Ti4InB4C (space group R3m) was studied in r2SCAN meta-GGA, where its volume equals 11.0 Å³/atom. Within r2SCAN meta-GGA, Sc$_{2}$RhIr (space group P4/mmm, No. 123) is found to have a volume of 16.6 Å³/atom. Within r2SCAN meta-GGA, NaMo$_{2}$S$_{4}$ (space group P2/c, No. 13) is found to have a net magnetic moment of 0.00 μB/atom. Within rev-vdW-DF2, SrPb2As2 (space group R-3m) is found to have a net magnetic moment of 0.00 μB/atom.